Compound	Space group	System	Functional	Remark	Surface energy γ [J m⁻²]
La2RhSn4	Amm2	(110) surface, 8.1 Å film	r²SCAN+SOC	doubtful: it includes the strain energy of another functional's geometry	0.97
paramontroseite vanadium(IV) oxide	#62	(100) surface, thickness t = 18.5 Å	WC	doubtful: it includes the strain energy of another functional's geometry	0.57
Rh3 W1	#194	(10-11) surface, thickness t = 9.6 Å	HSE06 hybrid DFT	doubtful: it includes the strain energy of another functional's geometry	3.13
Ca2CdSb2	Pnma	(010) surface, 6.9 Å film	HSE06 hybrid DFT	doubtful: it includes the strain energy of another functional's geometry	0.82
dichromium carbide	#166	(11-20) surface, thickness t = 5.5 Å	r2SCAN meta-GGA	doubtful: it includes the strain energy of another functional's geometry	3.39
vacancy-ordered double perovskite Rb2ZrCl6	Fm-3m	(111) surface, 17.5 Å film	r2SCAN meta-GGA	-	0.08
Mg4Y3Cu2	C2/m	(100) surface, 7.7 Å film	DFT (PBEsol)	-	0.97
Pd1 V1	#129	(001) surface, thickness t = 11.9 Å	MEAM (force field)	-	2.47
Co2 Fe3 Pt1	#164	(10-10) surface, thickness t = 10.5 Å	DFT (PBEsol)	-	2.35
Ga1 Mg1 Sc1	#194	(10-10) surface, thickness t = 16.4 Å	HSE06 hybrid DFT	doubtful: it includes the strain energy of another functional's geometry	1.69
Ni1 Pd1 Sn1 Ti1	#216	(110) surface, thickness t = 11.0 Å	HSE06 hybrid DFT	doubtful: it includes the strain energy of another functional's geometry	1.55
CaP4	P21/c	(010) surface, 5.2 Å film	HISS	doubtful: it includes the strain energy of another functional's geometry	0.84
Ge1 Li1 Pd1 Sc1	#216	(110) surface, thickness t = 6.6 Å	DFT (PBEsol)	-	1.32
monoclinic RhBi2	-	(001) surface, thickness t = 6.2 Å	DFT (PBEsol)	-	0.30
Cd5 O6 Zn1	#12	(010) surface, thickness t = 14.7 Å	HISS	-	1.35
LaAuZn2	Cmcm	(001) surface, 13.5 Å film	DFT (PBEsol)	-	1.16
Ag4 Cu1	#123	(110) surface, thickness t = 4.0 Å	SevenNet-0 (machine-learned potential)	-	0.89
tetragonal lutetium lithium fluoride	-	(101) surface, thickness t = 9.2 Å	r²SCAN+SOC	doubtful: the cell's symmetry or starting geometry may have kept it from a lower structure	1.16
zinc monoxide	#62	(100) surface, thickness t = 19.8 Å	r²SCAN+D3(BJ)-ATM	-	1.06
MnFeCoNi	P3m1	(11-20) surface, 7.3 Å film	MEAM (force field)	-	1.96
Al1 Ga2 Ir3	#123	(101) surface, thickness t = 8.6 Å	r2SCAN meta-GGA	-	2.17
Nb3 Pt2 Ta3	#155	(10-10) surface, thickness t = 6.3 Å	DFT (PBEsol)	-	2.78
Pb1 Te3	#129	(100) surface, thickness t = 6.7 Å	PET-OMAD-S (machine-learned potential)	-	0.35
Al1 As1 C2 Mn4	#187	(11-20) surface, thickness t = 4.4 Å	HSE06 hybrid DFT	doubtful: it includes the strain energy of another functional's geometry	1.44